Task: estimate the r2SCAN on HSE06 geometries result for Sc on Hf's site next to Ta on Hf's site in HfZrO4 (Pc) (polar orthorhombic phase, Hf and Zr in alternate (001) planes, charge -1, spin 1/2, about C1 symmetry, nucleus: Hf with 7 O at 2.04 to 2.27 Å, 3.79 Å from the atom with the most spin).
Answer: net spin on the atom (in its Voronoi cell) 0.006 electrons